Calculations on Sr4Mg5La in P4/mmm with MACE-MPA-0 (machine-learned potential) yield a G_VRH of 14.41 GPa, a modulus of elasticity (Hill average) of 35.51 GPa, an elastic modulus C11 of 32.82 GPa, an elastic modulus C12 of 15.87 GPa, an elastic modulus C13 of 17.12 GPa and an elastic modulus C33 of 32.64 GPa.

With PET-OMat-S (machine-learned potential), we obtain for EuMg2Ge2 in I4/mmm a G_VRH of 27.88 GPa, a modulus of elasticity (Hill average) of 70.03 GPa, an elastic modulus C11 of 95.64 GPa, an elastic modulus C12 of 12.88 GPa, an elastic modulus C13 of 33.57 GPa and an elastic modulus C33 of 79.10 GPa.

Calculations on MgSe in P6_3/mmc with rev-vdW-DF2 yield a G_VRH of 16.31 GPa, a modulus of elasticity (Hill average) of 44.16 GPa and a Poisson's ratio ν_H in the Hill approximation of 0.354.

Calculations on Cd2RhAl3 in R-3m (at p = 10 GPa) with PET-OMat-S (machine-learned potential) yield a G_VRH of 52.22 GPa, a modulus of elasticity (Hill average) of 139.1 GPa, an elastic modulus C11 of 186.5 GPa, an elastic modulus C12 of 94.03 GPa, an elastic modulus C13 of 110.7 GPa and an elastic modulus C33 of 257.3 GPa.

Calculations on Al4Ti3C6 in R-3m with SevenNet-l3i5 (machine-learned potential) yield a G_VRH of 119.8 GPa, a modulus of elasticity (Hill average) of 298.4 GPa, an elastic modulus C11 of 360.9 GPa, an elastic modulus C12 of 139.8 GPa, an elastic modulus C13 of 96.37 GPa and an elastic modulus C33 of 368.6 GPa.

Calculations on TaAu2Cu in P4/mmm with PET-OMat-S (machine-learned potential) yield a G_VRH of 46.14 GPa, a modulus of elasticity (Hill average) of 125.8 GPa, an elastic modulus C11 of 200.1 GPa, an elastic modulus C12 of 124.7 GPa, an elastic modulus C13 of 140.3 GPa and an elastic modulus C33 of 176.0 GPa.

With SevenNet-l3i5 (machine-learned potential), we obtain for Li3YAs2 in P-3m1 a G_VRH of 35.68 GPa, a modulus of elasticity (Hill average) of 88.20 GPa, an elastic modulus C11 of 111.2 GPa, an elastic modulus C12 of 29.15 GPa, an elastic modulus C13 of 28.98 GPa and an elastic modulus C33 of 104.5 GPa.

With PET-OMat-S (machine-learned potential), we obtain for Hf2TiPd2Ni2Sb4 in Pm a G_VRH of 27.44 GPa, a modulus of elasticity (Hill average) of 75.52 GPa, a Poisson's ratio ν_H in the Hill approximation of 0.376, a polycrystalline longitudinal elastic wave velocity v_l of 3.825 km s⁻¹, a S-wave velocity of the polycrystalline material of 1.703 km s⁻¹ and a Debye temperature (elastic) of 212.5 K.

With PET-OMat-S (machine-learned potential), we obtain for PdPtAu7 in P-31m a G_VRH of 19.24 GPa, a modulus of elasticity (Hill average) of 55.34 GPa, an elastic modulus C11 of 181.5 GPa, an elastic modulus C12 of 134.6 GPa, an elastic modulus C13 of 131.6 GPa and an elastic modulus C33 of 189.0 GPa.

Calculations on Zr3In2 in R-3m with PET-OMat-S (machine-learned potential) yield a G_VRH of 21.01 GPa, a modulus of elasticity (Hill average) of 58.52 GPa, an elastic modulus C11 of 143.8 GPa, an elastic modulus C12 of 76.56 GPa, an elastic modulus C13 of 56.59 GPa and an elastic modulus C33 of 152.1 GPa.

With LDA, we obtain for SrPdF6 in R-3 a G_VRH of 10.63 GPa, a modulus of elasticity (Hill average) of 29.79 GPa, an elastic modulus C11 of 69.25 GPa, an elastic modulus C12 of 45.40 GPa and an elastic modulus C13 of 38.95 GPa.

Calculations on Hf3NiCo2 in P-3m1 with PET-OMat-S (machine-learned potential) yield a G_VRH of 24.65 GPa, a modulus of elasticity (Hill average) of 70.10 GPa, an elastic modulus C11 of 206.1 GPa, an elastic modulus C12 of 121.7 GPa, an elastic modulus C13 of 135.2 GPa and an elastic modulus C33 of 161.3 GPa.